{"compound": "magnesium cadmium mercury sulfide MgCd₂HgS₄", "space_group": "P3m1", "method": "PBEsol", "remark": "doubtful", "static dielectric constant κ": 10.9}
{"compound": "Sn₃SiS₈", "space_group": "P4̄", "method": "PBEsol", "static dielectric constant κ": 9.8}
{"compound": "AgLi₂PSe₃S", "space_group": "Cm", "method": "PBEsol", "static dielectric constant κ": 9.2}
{"compound": "AlB₄N₅", "space_group": "I4̄m2", "system": "-0.75% biaxial strain in the (001) plane", "method": "PBEsol", "static dielectric constant κ": 8.6}